Computed values

Task: estimate the HSE06 hybrid DFT result for CsAlC2S3O3 [P1].
Answer: max. Γ phonon freq. (computed cell) 1491 cm⁻¹

Task: estimate the BEEF-vdW result for In2ZnSiTe4 [I-42m].
Answer: max. Γ phonon freq. (computed cell) 328.0 cm⁻¹